formula, theory, threshold voltage (Vt) [V], channel charge density [10¹²/cm²]
"TiN/2.75 nm HfO2/0.4 nm SiO2 gate stack (cap plane: 1 Sc, O-plane vacancies: 3, contact-plane vacancies: 4)", drift-diffusion with the PBEsol/HSE06 barrier, 0.0437, 11.4